[DFT (r2SCAN)] Ag4Au3Sn2 (space group C2/m): permittivity at 633 nm (ε1) = -19, permittivity at 633 nm (ε2) = 14
[DFT (r2SCAN)] La2NiGa10 (space group I4/mmm): permittivity at 633 nm (ε1) = -2.7, permittivity at 633 nm (ε2) = 33
[DFT (r2SCAN)] Ag5La (space group P6/mmm): permittivity at 633 nm (ε1) = -6.1, permittivity at 633 nm (ε2) = 9.6
[DFT (r2SCAN)] AgPt2Sr6 (space group P-31m): permittivity at 633 nm (ε1) = -8.4, permittivity at 633 nm (ε2) = 9.5
[DFT (r2SCAN)] BaPd3AsP (space group Cmcm): permittivity at 633 nm (ε1) = 4.2, permittivity at 633 nm (ε2) = 13
[DFT (r2SCAN)] CoHoC2 (space group Amm2): permittivity at 633 nm (ε1) = 5.0, permittivity at 633 nm (ε2) = 13
[DFT (r2SCAN)] Rh8Pt2Sn (space group C2/m): permittivity at 633 nm (ε1) = -28, permittivity at 633 nm (ε2) = 29
[DFT (r2SCAN)] Al3Pd4MgSr2 (space group P-4m2): permittivity at 633 nm (ε1) = -12, permittivity at 633 nm (ε2) = 9.9
[r2SCAN+rVV10] La4PS3 (space group I4/mmm): permittivity at 633 nm (ε1) = 0.34, permittivity at 633 nm (ε2) = 1.5
[DFT (r2SCAN)] TiNbCP (space group P-3m1): permittivity at 633 nm (ε1) = 1.9, permittivity at 633 nm (ε2) = 20
[DFT (r2SCAN)] Ti4ZrN (space group C2/c): permittivity at 633 nm (ε1) = 0.28, permittivity at 633 nm (ε2) = 25
[DFT (r2SCAN)] VMnPtGa (space group F-43m): permittivity at 633 nm (ε1) = 15, permittivity at 633 nm (ε2) = 20
[DFT (r2SCAN)] LaPt2In3 (space group P6/mmm): permittivity at 633 nm (ε1) = -5.0, permittivity at 633 nm (ε2) = 15
[DFT (r2SCAN)] InCu2Ca (space group Pnma): permittivity at 633 nm (ε1) = -11, permittivity at 633 nm (ε2) = 18
[DFT (r2SCAN)] Sc3Au2Sn (space group Cmmm): permittivity at 633 nm (ε1) = 1.2, permittivity at 633 nm (ε2) = 13
[DFT (r2SCAN)] GaAu2SrGe (space group P4/nmm): permittivity at 633 nm (ε1) = -0.17, permittivity at 633 nm (ε2) = 17